GaN, defect pair of a B atom occupying a Ga lattice site and a Mn atom occupying a Ga lattice site, charge 0, C1 symmetry, local vibrational mode: the 5th highest of 9, mostly of atoms other than the defect's B, in a phonon gap / r²SCAN / squared amplitude of the normalized mass-weighted eigenvector on a N atom close to the defect 0.34 / fractional contribution to the kinetic energy of the mode from one nitrogen atom located 1.66 Å from the defect boron 0.13 / fractional contribution to the kinetic energy of the mode from one nitrogen atom located 1.68 Å from the defect boron 0.08 / fractional contribution to the kinetic energy of the mode from one nitrogen atom located 1.62 Å from the defect boron 0.08 / fractional contribution to the kinetic energy of the mode from one nitrogen atom located 1.67 Å from the defect boron 0.07 / squared amplitude of the normalized mass-weighted eigenvector on a Mn atom close to the defect 0.03